DFT results

Mo_Si substitutional defect at the (114) symmetric [1-10]-tilt grain boundary in C11b MoSi2, substituting for Si 0.6 Å from the boundary plane, one antisite atom per 0.81 nm²; r²SCAN (remark: not checked against measurements); segregation energy from a substitutional site in bulk MoSi2 (negative if bound) -2.00 eV
Si substituting for Mo at the tetragonal MoSi2(110)/Ti-terminated TiN(111) coincidence interface, substituting for Mo 1.0 Å from the interface plane, one antisite atom per 0.71 nm², matched at 4:9 surface cells, rotated by 0.1°, TiN strained by 0.9% and 0.6%; r²SCAN (remark: not checked against measurements; an idealized interface, with no sites tried inside the TiN); segregation energy from a substitutional site in bulk MoSi2 (negative if bound) -2.64 eV